DFT results

According to DFT-HSE06, the chlorine-on-oxygen substitutional defect in amorphous indium-gallium-zinc oxide (In:Ga:Zn molar ratio of 1:1:4) (E_F at the CBM, chemical potentials referenced to ½Cl2 and ½O2) (remark: a learned potential made the glass; not checked against measurements) has a site-to-site variation (standard deviation) of ΔH_f for the defect with charge +1 of 0.75 eV. At the r2SCAN+rVV10 level, the reaction Si-O + HCl → Si-Cl + H-O of one molecule with one Si-O bond in amorphous phase of Hf2Si2O5N2 (at one 1.6 Å bond picked for a low transition state and for a low product, with the attacked Si bonded to 3 O and 1 N, and the leaving O to 1 Si and 1 Hf at an angle of 137° to the bond) (remark: barely checked against measurements; a learned potential made the glass; probably about 0.2 eV too low, to judge by coupled cluster on molecules; the search is unsure in glasses with a metal; the attacked bond doesn't fully break; a higher saddle may lie on the way) shows a relative TS energy ΔE_TS (w.r.t. the gas-phase reactant and guest-free glass) of 0.52 eV. At the DFT-PBEsol level, Zn/Ti co-substituted AlN in the layered hexagonal phase, kept flat, with cation-site fractions of 8.33% and 8.33%, respectively (epitaxially strained to the (0001) plane of the wurtzite phase at -3% biaxial strain, single Al40Zn4Ti4N48 SQS) (remark: not checked against measurements) shows a ΔE relative to the wurtzite film of 556.5 meV per formula unit. At the rev-vdW-DF2 level, HCO adsorbed on Mo(110) precovered with 4.5 N(CH3)2 per nm² (1.12 nm² cell) (remark: this method missed its lab check on clean surfaces) shows a formation energy referenced to gas-phase CH4, H2O and H2 of 0.64 eV and a change in adsorption energy relative to the clean surface (positive = weaker binding) of 0.45 eV. At the RPBE on r2SCAN geometries level, Os diffusion via vacancies in cubic ScAl (space group Pm-3m, No. 221) (substitutional on the Al site, paired with an Al vacancy, chemical potentials limited by the elemental phases or spontaneous vacancy formation, competing compounds neglected) (remark: the same calculation in r2SCAN missed its lab check; diffusion in real samples may be far faster) shows a Q with thermal equilibrium vacancies (Sc-rich limit) of 2.88 eV and a Q with thermal equilibrium vacancies (Al-rich limit) of 3.74 eV. According to PBEsol on HSE06 geometries, the complex formed by O-site N and Hf-site Ti in HZO (space group Pc, No. 7) (polar orthorhombic phase, Hf and Zr in alternate (001) planes, charge 0, spin 1/2, on the O site with 2 Hf and 1 Zr at a mean 2.11 Å, about C1 symmetry, nucleus: O with 2 Zr at 2.03 to 2.15 Å and 1 Hf at 2.14 Å, 2.88 Å from the atom with the most spin) (remark: this charge is never the stable one) has an a_iso(¹⁷O) of -5.97 MHz, a uniaxial hyperfine constant b of the oxygen-17 nucleus (A∥ = a + 2b) of -3.53 MHz, a nuclear quadrupole coupling constant of ¹⁷O of 1.65 MHz and an integrated spin magnetization in the atom's Voronoi volume of 0.021 electrons. At the r2SCAN+rVV10 level, a neutral As atom on Sb's site in clean GaSb (110) facet (1.58 nm² slab cell) (remark: this method missed its lab check) shows an E_seg (layer 6 → top layer), negative if favorable of 0.07 eV, a segregation energy from the 6th to the 2nd atomic layer, negative if favorable of -0.05 eV, an E_seg (layer 6 → layer 3), negative if favorable of 0.04 eV and a ΔE(6→4), negative when favorable of 0.00 eV. At the RPBE on r2SCAN geometries level, an extra K atom in amorphous Ni55W45 (relaxed from the largest voids, mean over sites) (remark: not checked against measurements; a learned potential made the glass) shows a solution energy referenced to bulk K of 5.53 eV.